First-principles data

[rev-vdW-DF2] TiNCl3 on N/Ti-terminated TiN(100): shortest bond from adsorbate Ti to surface N = 1.99 Å, shortest bond from adsorbate Ti to surface Ti = 2.76 Å, shortest bond from adsorbate Cl to surface Ti = 2.48 Å, shortest bond from adsorbate N to surface Ti = 1.83 Å, longest Ti-Cl bond length within the adsorbate = 2.57 Å, Ti-N bond length within the adsorbate = 1.77 Å